Computed values

According to GFN1-xTB (tight binding), monoclinic ordered Sn0.625Ge0.375 (space group Cm) (Cm-type order, 62% pairs of dissimilar atoms) has a relative energy vs. the Cm ordering with 75% heteroatomic pairs of -38.78 meV/atom.